DFT-PBEsol run on Nb2S5 [C2/c, no. 15] finished: E_form = -0.80 eV per atom
AM05 run on Nb6CuAg3 [Amm2, no. 38] (remark: doubtful: it includes the strain energy of another functional's geometry) finished: E_form = 0.10 eV per atom